originally adsorbate-free Ge(100) with buckled dimer rows in p(2×2) order, with 9.4 N nm⁻² added by adsorption, reaction N(g) → N(surface), A = 1.28 nm² per surface cell; r2SCAN+rVV10 (remark: this method missed its lab check on metals; a rebuilt layer, which a real surface needn't reach); integral reaction energy at this coverage, averaged from zero coverage: -4.74 eV
CH3CH2CH2_ads → CH3CHCH2_ads + H_ads on aluminum-terminated theta-phase CuAl2(001); RPBE//rev-vdW-DF2 (remark: not checked against measurements); reaction energy at infinite separation of the adsorbed species: 0.42 eV
amorphous indium zinc oxide with an atomic In:Zn ratio of 1:3, Zn atom (bonded to 4 O; 3.55 Å from the defect) at an O vacancy (charge 0; the missing O was bonded to 2 In and 2 Zn; nearest metals In at 1.7 Å, Zn at 2.3 Å, In at 2.5 Å, Zn at 2.6 Å and Zn at 3.1 Å); r2SCAN (remark: such values missed their lab check; a learned potential made the glass; it may ionize in a larger cell; includes a lasting rearrangement of the glass; the sign means little, as η is near 1); nuclear quadrupole coupling constant C_Q of ⁶⁷Zn: 6.6 MHz; electric field gradient asymmetry parameter: 0.99
reaction Al(CH3CH(CH2)CH3)2(acac)* → Al(CH3CH(CH2)CH3)2* + acac* on Al-terminated RuAl(100), acac: acetylacetonate; rev-vdW-DF2 (remark: this method puts whole depositions too far uphill); reaction energy at infinite separation of the adsorbed species: 1.59 eV
gaseous Si(NMe2)3(OAc); PBE0-D3(BJ); Si-L bond length (L bound through N): 1.701 angstrom; shortest centre–ligand Si–O bond length: 1.702 angstrom; longest Si-O bond length, centre to ligand: 3.050 angstrom; intrinsic atomic orbital partial charge on the central silicon: 1.57 e; Bader charge of the central Si atom: 3.18 e
O3 on the chlorinated (-111) surface of monoclinic HfO2, carrying 2.3 terminal and 6.9 bridging Cl per nm², molecularly adsorbed at 0.76 per nm²; ωB97M-V//r2SCAN+rVV10 (remark: not checked against measurements; at best metastable, as a reacted form is lower in r2SCAN+rVV10); adsorption energy, negative when adsorption is favourable: -0.22 eV
cleavage of the Si–O bond by aqueous OH⁻ in the Si(OH)2F-OSi(OH)3 cluster model of SiO2, with 2 extra explicit water molecules and 1 M etchant, via an associative route; LC-ωPBE-D3(BJ)/SMD//B3LYP-D4 (remark: this method missed its lab check; the change with temperature is unreliable); common logarithm of the transition-state theory (TST) rate per bond per second in 1 molar etchant at 80 °C: 6.3
gaseous H2CN⁻, singlet, anion of: methaniminyl radical; ωB97X-D3(BJ); ZPE correction: 0.635 eV